First-principles data

Calculations on CaCdF4 (P4/mmm) with AM05 yield a CaF2–CdF2 mixing energy (Fm-3m endmembers as reference) of -5.236 meV/atom.